With a mean-field microkinetic model on rev-vdW-DF2 (worse than guessing on published processes), we obtain for thermal ALD of Mo on Mo(110) using Mo(CH2CHCHCH2)3 and (CH3)3CNH2 (doses: 10 Pa for 2 s then 100 Pa for 10 s, with 5 s purges) (remark: this model missed its lab check; the precursor already loosens a ligand as it lands; the model has no sink for the precursor's carbon, so any that stays limits growth; no growth of Mo, with solid MoC favoured; that may be false, as this functional puts deposition too far uphill; not yet steady) a net number of Mo atoms deposited per unit area per cycle at 100 °C of 0.00 atoms/nm².